{"compound": "gaseous GeH(NH2)", "system": "name: amidohydridogermanium", "method": "G0W0@ωB97X-D3(BJ)//ωB97X-D3(BJ)", "ionization energy of occupied level 1, counted from the highest, degenerate levels grouped [eV]": 9.1, "ionization energy of occupied level 2, counted from the highest, degenerate levels grouped [eV]": 10.5, "ionization energy of occupied level 3, counted from the highest, degenerate levels grouped [eV]": 12.6, "ionization energy of occupied level 4, counted from the highest, degenerate levels grouped [eV]": 16.9, "ionization energy of occupied level 5, counted from the highest, degenerate levels grouped [eV]": 17.4}
{"compound": "Al,Cl-codoped polar orthorhombic ZrO2 (Pca2₁) with Al on 6.25% of cation sites and Cl on 3.12% of anion sites", "system": "stress-free, one quasi-random Zr30Al2O62Cl2 cell, lowest unconstrained path found for polarization reversal in 32 formula units", "method": "r2SCAN+rVV10", "remark": "not checked against measurements", "ferroelectric switching energy barrier [meV per formula unit]": 52.4}
{"compound": "Mn diffusion along the coincident-site Cu(111)/Al2O3(0001) heterointerface (Al-terminated α-Al2O3)", "system": "matched at 13:4 surface cells, rotated by 13.9°, Al2O3 strained by -4.2% and -4.2%", "method": "DFT-r2SCAN", "remark": "this method missed its lab check; an idealized interface; the cell's two interfaces act on each other across the thin layer", "segregation energy, E_seg, with respect to the most stable bulk site in Cu (negative for attraction) [eV]": -1.10}
{"compound": "amorphous ternary oxide containing indium and gallium in a mole ratio of 1 to 5", "system": "O atom (neighbours Ga at 1.84 Å (which has 5 O), Ga at 1.87 Å (4 O), Ga at 1.97 Å (6 O)), defect-free, quenched sample 8, 1 eV broadening, energy scale calibrated to ZnO's measured peak", "method": "r2SCAN with a full core hole", "remark": "not checked against measurements; a learned potential made the glass", "peak absorption cross section at the oxygen K edge (1st peak out of 2) [Mb]": 1.67, "σ_peak (O K-edge, 2nd of 2 peaks) [Mb]": 0.99}
{"compound": "reaction Hf(N(CH3)2)4* + H* → Hf(N(CH3)2)3* + HN(CH3)2* on Si-terminated HfSi(210) (axes b < c < a)", "method": "r2SCAN+rVV10//rev-vdW-DF2", "remark": "this method puts whole depositions too far uphill", "reaction energy for separately adsorbed reactants and products [eV]": -0.91}
{"compound": "HfO2(-111) (monoclinic, hydroxylated, 2.3 terminal OH + 2.3 bridging OH + 2.3 H2O per nm²)", "system": "surface Hf atom (bonded to 7 O, and to F of the adsorbate; 2.4 Å below the adsorbate-free surface's top heavy atom) beside reacted XeF2 (split into Xe (with no bond to the surface) and 2 × F (on Hf)), coverage 0.76 per nm²", "method": "PBEsol ΔSCF on r2SCAN+rVV10 geometries", "remark": "its lab check passed, but had no case like this; its calibration, in a metal, may not carry over; other products may be lower; less sure for a transition metal in a compound", "Hf 4f7/2 BE (vs. E_vac of the adsorbate-free surface, one-point calibration to experiment) [eV]": 20.99}
{"compound": "Ta2AlC", "space_group": "P63/mmc", "system": "Ag migration by the interstitial mechanism", "method": "HSE06 on r2SCAN geometries", "remark": "not checked against measurements; a hybrid on so coarse a k-mesh is unreliable in a metal", "migration barrier within the (001) plane [eV]": 0.38}
{"compound": "H/Mo(110) at a coverage of 21.5 atoms/nm²", "system": "recoil ejection of H from the surface, kick along the outward normal to the H atom, which has 2 H-Mo bonds to the surface and is outermost, 0.84 nm² cell at 0 K", "method": "r2SCAN molecular dynamics", "remark": "this method missed its lab check on differences between elements' cohesive energies; from the kinematics of one elastic head-on hit from behind, so not a sputtering threshold", "kinematic minimum of the He ion energy for producing the threshold recoil [eV]": 4.13, "kinematic minimum of the Ne ion energy for producing the threshold recoil [eV]": 14.7, "kinematic minimum of the Ar ion energy for producing the threshold recoil [eV]": 27.7, "kinematic minimum of the Kr ion energy for producing the threshold recoil [eV]": 56.6, "kinematic minimum of the Xe ion energy for producing the threshold recoil [eV]": 87.9, "knock-on threshold (incident electron energy) [keV]": 1.22}
{"compound": "AlF3 adsorbed on Al-terminated D023-ZrAl3(110)", "method": "rev-vdW-DF2", "remark": "this method missed its lab check on binding energies", "free energy of adsorption with harmonic vibrational contributions at 200 °C and 10 Pa [eV]": -1.02, "free energy of adsorption with harmonic vibrational contributions at 300 °C and 10 Pa [eV]": -0.77, "free energy of adsorption with harmonic vibrational contributions at 400 °C and 10 Pa [eV]": -0.52}
{"compound": "cubic Ag", "space_group": "Fm-3m", "system": "Mg replacing Ag at the coherent twin interface with (111) twin plane", "method": "r2SCAN (VASP)", "Bader charge of Mg at the site nearest the fault plane [e]": 1.5, "minimum Mg–Ag separation for the site nearest the fault plane [Å]": 2.901, "off-center displacement of Mg at the site closest to the fault plane [Å]": 0.00, "Bader charge on Mg in the bulk-like region far from the fault [e]": 1.5, "shortest Mg–Ag bond length far from the fault [Å]": 2.903, "distance of the Mg atom from its ideal site in the bulk-like region far from the fault [Å]": 0.00}
{"compound": "orthorhombic ordered Mg0.5Zn0.5O", "space_group": "Pmc21", "system": "magnesium-site zirconium (Zr_Mg), an ordered alloy, with the pure elements as reservoirs", "method": "DFT-HSE06", "remark": "a hybrid suits this metal reservoir poorly; not checked against measurements", "formation energy (E_F = E_g/2) [eV]": -2.71, "q minimizing the formation energy E_f(q) at E_F = E_g/2 above the VBM [e]": 2, "formation energy at the VBM for charge state +2 [eV]": -6.58}
{"compound": "scandium-doped HfO2, monoclinic P21/c polymorph, 12.5% cation-site substitution, 3.12% of O sites vacant as compensation", "system": "clamped to the polar phase's (001) plane at 0% biaxial strain, in its own lowest orientation, one quasi-random Hf28Sc4O62 cell", "method": "HSE06 on r2SCAN+rVV10 geometries", "remark": "not checked against measurements", "theoretical bandgap (counting any defect levels) [eV]": 5.16}
{"compound": "In-P bond oxidation in an aqueous medium with H2O2 as the oxidizing agent (InP represented by an In(OH)2(H2O)-PH2 cluster)", "system": "4 further explicit waters, etchant at 1 mol/L, multistep oxidation", "method": "ωB97M-V/SMD//B3LYP-D4", "remark": "this method missed its lab check; includes the metal's uptake of water; the metal may hold too few waters", "free energy of the pre-reaction complex with respect to the isolated reactants at 25 °C [kJ/mol]": -15.3, "Gibbs free energy of Int-1 referenced to reactants at infinite separation, bond whole, oxidant cleaved, no new group besides water on the metal, T = 25 °C [kJ/mol]": -332.6, "Gibbs free energy of TS2 (2 H transfers) relative to the separated reactants at 25 °C [kJ/mol]": -301.5, "relative free energy of the second intermediate (reference: separated reactants), bond not yet broken, oxidant already split, no new ligand apart from water on the metal, 25 °C [kJ/mol]": -303.8, "ΔG(separated reactants → In-P cleavage TS3) at 25 °C [kJ/mol]": -300.7, "G_rel of the product complex (25 °C, reference: infinitely separated reactants) [kJ/mol]": -423.6}
{"compound": "reaction WH2Cp2* + H* → WHCp2* + H2* on W(110)", "method": "harmonic transition-state theory on rev-vdW-DF2", "remark": "this method missed its lab check on barriers; an adsorbate's ring lies on the surface, and has nearly left its metal; the barrier may be far too high, as the path may not begin at the reactant's lowest pose", "log10 of the forward rate constant in s⁻¹ at 200 °C, per site at unit coverages": -5.8, "log10 of the forward rate constant in s⁻¹ at 300 °C, per site at unit coverages": -2.3, "log10 of the forward rate constant in s⁻¹ at 400 °C, per site at unit coverages": 0.1, "log₁₀(k_−1/s⁻¹), reverse step, per site with θ = 1 for each reacting adsorbate, T = 300 °C": 4.0}
{"compound": "a-InGaZnO (In:Ga:Zn = 2:3:1)", "system": "In atom (bonded to 5 O at 2.08 to 2.16 Å), defect-free, quenched sample 7", "method": "LAK on r2SCAN geometries", "remark": "such values missed their lab check, which had only other elements; a learned potential made the glass", "C_Q(¹¹⁵In) [MHz]": 290}
{"compound": "VN", "space_group": "P-6m2", "system": "Si migration by the vacancy mechanism, on N's site, paired with a vacancy of N, rich limits set by the pure elements or spontaneous vacancies, ignoring other compounds", "method": "optB86b-vdW on r2SCAN geometries", "remark": "the same calculation in r2SCAN missed its lab check; a structure wasn't relaxed in its final electronic state; an upper bound; diffusion in real samples may be far faster", "V-rich activation energy for diffusion via equilibrium vacancies [eV]": 4.22, "N-rich activation energy for diffusion via equilibrium vacancies [eV]": 6.96}
{"compound": "Ti(0001) (clean surface)", "system": "reacted MeOH (split into CH3O (on Ti) and H (on Ti)), coverage 0.84 per nm²", "method": "r2SCAN on r2SCAN+rVV10 geometries", "remark": "other products may be lower", "work function of the adsorbate-covered surface [eV]": 4.07}
{"compound": "bare Pd(111)", "system": "ordered monolayer of the carboxylic acid C19H38O2 (R-COOH → RCOO* + ½ H2, R = octadecyl), 3.81 molecules per nm², 1 per cell", "method": "r2SCAN+rVV10 on rev-vdW-DF2 geometries", "remark": "not checked against measurements; r2SCAN+rVV10's magnetism here may be an artefact", "grafting energy per molecule from the vapour onto the ungrafted surface (favourable when negative) [eV]": -1.93, "work function Φ of the uncoated substrate [eV]": 5.33}
{"compound": "Y_1 on clean RuAl(110)", "method": "transition-state theory on rev-vdW-DF2", "remark": "the same calculation in r2SCAN+rVV10 missed its lab check on barriers", "rate constant k_hop(25 °C) per path, easiest direction [s⁻¹]": 3800, "rate constant k_hop(100 °C) per path, easiest direction [s⁻¹]": 250000, "rate constant k_hop(250 °C) per path, easiest direction [s⁻¹]": 2.9e+07, "rate constant k_hop(400 °C) per path, easiest direction [s⁻¹]": 4e+08}
{"compound": "2H-AlN", "system": "defect pair of aluminum-site hafnium and a nitrogen monovacancy (Hf_Al–V_N), net spin 1 μB at charge +3 and 0 μB at charge +2", "method": "HISS", "remark": "the pair isn't bound at some charges; such barriers missed their lab check, and real ones can be far lower", "height of the crossing point above the initial-state minimum in the configuration coordinate diagram, hole capture at q = +2 [eV]": 0.01, "Marcus barrier for hole capture in charge state +2 [eV]": 0.01}
{"compound": "orthorhombic TiSi2", "space_group": "Cmcm", "system": "C49 structure, axes a < c < b, in tension along [100], other stresses relaxed", "method": "DFT-r2SCAN", "remark": "past the first instability in r2SCAN", "true tensile stress at 15% strain [GPa]": 23.6, "true tensile stress at 17.5% strain [GPa]": 24.3, "true tensile stress at 20% strain [GPa]": 24.1, "true tensile stress at 22.5% strain [GPa]": 22.9}
{"compound": "cubic BAs", "space_group": "F-43m", "system": "defect pair of arsenic-site carbon and boron-site silicon (C_As–Si_B), charge 0, atom: Si with 1 C at 1.89 Å and 3 As at 2.33 Å, part of the defect", "method": "r2SCAN ΔSCF", "remark": "such values missed their lab check; one k-point can split like atoms by about 0.3 eV; the frozen core may make Si's shifts 10 to 20% too large", "Si 2p XPS chemical shift vs. Si on the B site (q = +1) [eV]": -0.25, "initial-state component of the Si 2p XPS chemical shift, referenced to silicon substituting for boron in the +1 charge state [eV]": -0.31, "core-hole screening contribution to the Si 2p binding-energy shift with respect to substitutional Si_B with charge +1 [eV]": 0.06}
{"compound": "AlCl3* → AlCl2* + Cl* on Al/Co-terminated CoAl(110) with 6.6 Cl/nm² preadsorbed", "system": "0.91 nm² cell", "method": "r2SCAN+rVV10//rev-vdW-DF2", "remark": "the same calculation in rev-vdW-DF2 missed its lab check on clean surfaces' barriers; the energy of spin polarization is rev-vdW-DF2's; the layer rearranges into a higher form than its reference, and a lower one may exist; an adsorbed state may be short-lived; the saddle has no imaginary mode on a rigid slab; the slab's lower magnetic state isn't used", "activation energy from the adsorbed reactant [eV]": 0.75}
{"compound": "4H-SiC(0001) with each top Si singly capped by H, 1.0 H per nm² of which are replaced by Br", "system": "0.98 nm² cell", "method": "r2SCAN+rVV10", "remark": "on the hexagonally stacked one of this polytype's two terraces; this method missed its lab check on level shifts", "valence band edge of the top half of the slab, referenced to the vacuum level [eV]": -6.53, "LUMO energy of the top half of the slab with respect to the vacuum level [eV]": -3.46}